DFT results

With r2SCAN + T-matrix and Boltzmann transport, we obtain for a Zn interstitial defect in β-Ga$_2$O$_3$ (space group C2/m, No. 12) (defect charge +2, concentration 1e20 cm⁻³, carrier-phonon scattering not included) (remark: this method missed its lab check on dopants that give free carriers; the defect's scattering is probably a little low; the longest shear waves are probably too slow) a mean defect-induced phonon scattering rate at 1 THz of 1.2 ns⁻¹. With r2SCAN + T-matrix and Boltzmann transport, we obtain for F replacing Se in ZnSe (defect charge +1, F in a relaxed off-site position, scattering by free carriers excluded, 1e20 defects per cm³) (remark: this method missed its lab check on dopants that give free carriers; the defect's scattering is probably a little low; rough, as a distortion around the defect is nearly unstable) a mean defect-induced phonon scattering rate at 0.5 THz of 0.66 ns⁻¹, a mean defect-induced phonon scattering rate at 1 THz of 33 ns⁻¹, a mean defect-induced phonon scattering rate at 1.5 THz of 81 ns⁻¹, a mean defect-induced phonon scattering rate at 2 THz of 62 ns⁻¹ and a mean defect-induced phonon scattering rate at 3 THz of 59 ns⁻¹. With HSE06 (partly with r2SCAN force constants) + T-matrix and Boltzmann transport, we obtain for Sn replacing Zn in ZnInGaO$_4$ (space group R3m, No. 160) (ordered host, 1×10²⁰ defects per cm³ in charge state +2, excluding free-carrier scattering) (remark: the same calculation in r2SCAN missed its lab check on dopants that give free carriers; the defect's scattering is probably a little low; the real, disordered material conducts heat much less well) a mean defect-induced phonon scattering rate at 0.5 THz of 0.011 ns⁻¹ and a mean defect-induced phonon scattering rate at 1 THz of 0.22 ns⁻¹.